Within r²SCAN+rVV10, Sn4BiSb2 (space group R-3m) is found to have a real part of the dielectric function at 633 nm of -41 and an ε″(633 nm) of 21.
Within r²SCAN+rVV10, Na2Pb3USe6 (space group C2/m) is found to have a conduction-band effective mass along b of 7.5 mₑ, an electron effective mass along a direction 16° from [101] of 13 mₑ and an electron effective mass along a direction 15° from [10−1] of 28 mₑ.
KEuMnH6 (space group F-43m) was studied in r²SCAN, where its heat of formation equals -0.34 eV atom⁻¹.
Within r²SCAN+U, SrCu3Rh4O12 (space group Im-3) is found to have a saturation magnetisation μ_0M_s of 0.39 T and a spin polarization of the density of states at the Fermi level of -77 %.